{"formula": "Ti2NbIn", "sg": "Fm-3m", "case": "Zr substituting for Ti, 1 in 16", "xc": "HSE06", "substitutional energy [eV]": 0.21}
{"formula": "orthorhombic IrWHf2O8", "sg": "No. 65", "case": "neutral W_Hf, supercell of 24 atoms", "xc": "PBEsol", "remark": "doubtful: the moment doesn't fit the electron count, so bands are partly filled on this k-mesh", "net spin magnetization integrated over the cell [μB]": 1.775, "largest atomic spin magnetic moment [μB]": 0.606}
{"formula": "orthorhombic NbHf3C4", "sg": "No. 65", "xc": "HSE06", "electronic DOS in a window of about ±0.4 eV centered on the Fermi energy [states/eV per atom]": 0.173}
{"formula": "hexagonal Sc10Sb3As3", "sg": "No. 189", "case": "P_As, 1 in every 6 substituted", "xc": "r2SCAN", "electronic DOS in a window of about ±0.4 eV centered on the Fermi energy [states/eV per atom]": 0.743}
{"formula": "cubic MnSc3S4", "sg": "No. 221", "xc": "PET-OMat-S (machine-learned potential)", "remark": "doubtful: the cell and its end members may not have kept one structure", "E_mix (ref. ScS and MnS, both Fm-3m) [meV/atom]": -7.263}
{"formula": "tetragonal PtRu", "sg": "No. 129", "xc": "BEEF-vdW", "electronic DOS in a window of about ±0.2 eV centered on the Fermi energy [states/eV per atom]": 0.902, "average Fermi velocity [10⁵ m/s]": 5.123}
{"formula": "In6Al2PtO8", "sg": "Fm-3m", "xc": "PBEsol", "remark": "doubtful", "average electronic part of the relative permittivity": 6.946, "n∞ (orientational average)": 2.635}
{"formula": "monoclinic Pd2AsTe(100) slab", "sg": "No. 14", "case": "8.1-Å-thick slab", "xc": "vdW-DF-cx", "electronic DOS in a window of about ±0.2 eV centered on the Fermi energy [states/eV per atom]": 0.434}
{"formula": "CuAl2AsSe2", "sg": "I-4m2", "case": "Bi substituting for Se, 1 in 10", "xc": "DD-r2SCANH", "calculated occupied-unoccupied gap [eV]": 1.014, "net spin magnetization integrated over the cell [μB]": 1, "largest atomic spin magnetic moment [μB]": 0.218}
{"formula": "orthorhombic PdCs2SeTe", "sg": "No. 44", "case": "neutral Cs_i, 35-atom supercell, elemental reference states", "xc": "PBEsol", "formation energy [eV]": 1.21}
{"formula": "monoclinic Ag2ScYSr2S2Se4", "sg": "No. 12", "xc": "PET-OMat-S (machine-learned potential)", "G_VRH [GPa]": 26.38, "Young's modulus (Voigt–Reuss–Hill average) [GPa]": 67.29, "highest zone-center phonon frequency of the computed cell [cm-1]": 257.9, "E_mix (ref. SrYAgSSe2 and SrScAgSSe2, both Cmcm) [meV/atom]": 1.193, "ν_VRH": 0.275, "longitudinal sound velocity vl (polycrystalline) [km s⁻¹]": 4.045}
{"formula": "hexagonal AlFe3Nb2", "sg": "No. 194", "xc": "PBEsol", "net magnetic moment μ [Bohr magnetons per atom]": 0.73}
{"formula": "ZnTe", "sg": "P-3m1", "case": "neutral Te vacancy, 36-atom cell", "xc": "HSE06+D3(BJ)", "calculated maximum gap around the Fermi energy [eV]": 1.847, "calculated occupied-unoccupied gap [eV]": 1.847, "experimental value": "undoped ZnTe (F-43m): band gap 2.3 eV (bulk)"}
{"formula": "1T-titanium(IV) telluride", "case": "vanadium dopant on a titanium site, 1 in every 9 substituted", "xc": "mBEEF", "electronic DOS in a window of about ±0.4 eV centered on the Fermi energy [states/eV per atom]": 0.421, "spin polarization near EF [%]": 20.73, "net spin magnetization integrated over the cell [μB]": 2.312, "largest atomic spin magnetic moment [μB]": 2.134}
{"formula": "orthorhombic B4PAs2Sb", "sg": "No. 25", "case": "Si_P, 1 in every 8 substituted", "xc": "r2SCAN", "substitutional energy [eV]": 0.99}
{"formula": "monoclinic Mo2V2C3(001) slab", "sg": "No. 12", "case": "5.1-Å-thick slab", "xc": "r2SCAN", "electronic DOS in a window of about ±0.2 eV centered on the Fermi energy [states/eV per atom]": 0.539}